{"formula": "aqueous [Zr(C4H4O4)(OH)2(H2O)2] complex", "case": "distorted octahedral, singlet, ligand bound by 2 carboxyl O; ligand, in any protonation state: succinate", "xc": "ωB97M-V/SMD//B3LYP-D4 with no outer waters", "lowest zirconium–carboxyl oxygen Wiberg bond order": 0.51, "WBI_max for Zr–O(carboxyl)": 0.59, "WBI(Zr–OH)": 0.94, "lowest Zr–OH2 Wiberg bond index": 0.28, "Zr–H₂O Wiberg bond order (highest value)": 0.33}